First-principles data

According to HISS, O_i near the Al<sub>2</sub>O<sub>3</sub>/GaAs(001) interface with Ga termination (1.0 Å into the amorphous Al2O3 from interface 2, the lower cation-terminated (001) face of GaAs against Al2O3, bonded to 1 Al + 2 Ga at charge +2, bonded to 1 Al + 2 Ga at charge -2) (remark: one site in one model; includes a wider rearrangement of the stack; the defect moves or rebonds away from this site; not converged with the cell's size; its depth differs with its charge; the same calculation in HSE06 missed its lab check) has a thermodynamic charge transition level ε(+2/0) referenced to the GaAs valence band maximum of 0.21 eV.
At the HSE level, oxygen vacancy (V_O) in the vicinity of the HfO<sub>2</sub>/GaAs(110) interface (0.8 Å into the amorphous HfO2 from interface 1, the upper (110) face of GaAs against HfO2, at a site bonded to 1 Ga + 2 Hf) (remark: one site in one model; one charge is only metastable; a lower structure may be missing; this method missed its lab check) shows a thermodynamic charge transition level ε(+2/+1) referenced to the GaAs valence band maximum of -0.16 eV, an energy from the +2/+1 defect transition level up to the GaAs CBM of 1.41 eV, an ε(+2/+1) − E<sub>VBM</sub>, a-HfO<sub>2</sub> of 3.32 eV, a separation between the amorphous HfO<sub>2</sub> conduction-band edge and the +2/+1 trap level, E<sub>C</sub> − E<sub>t</sub> of 2.24 eV, a thermodynamic charge transition level ε(+2/0) referenced to the GaAs valence band maximum of -0.22 eV and an energy from the +2/0 defect transition level up to the GaAs CBM of 1.47 eV.
According to TASK, an As vacancy near the interface of pseudomorphic In0.5Ga0.5P on GaAs(001) (7.7 Å into the GaAs from interface 1, at a site bonded to 4 Ga) (remark: one site in one model; the defect moves or rebonds away from this site; not converged with the cell's size; the same calculation in HSE06 missed its lab check) has a thermodynamic charge transition level ε(-1/-3) referenced to the GaAs valence band maximum of 0.80 eV.
According to HSE, an interstitial H atom near the interface of Al<sub>0.25</sub>Ga<sub>0.75</sub>As strained in-plane to GaAs(001) (2.8 Å into the Al0.25Ga0.75As from interface 1, bonded to 1 As + 1 Ga at charge +1, bonded to 1 Al at charge -1) (remark: one site in one model; its depth differs with its charge; this method missed its lab check) has a thermodynamic charge transition level ε(+1/-1) referenced to the GaAs valence band maximum of 0.66 eV, an energy from the +1/-1 defect transition level up to the GaAs CBM of 0.59 eV, a thermodynamic charge transition level ε(+1/-1) referenced to the Al<sub>0.25</sub>Ga<sub>0.75</sub>As valence band maximum of 0.80 eV and an energy from the +1/-1 defect transition level up to the Al<sub>0.25</sub>Ga<sub>0.75</sub>As CBM of 0.77 eV.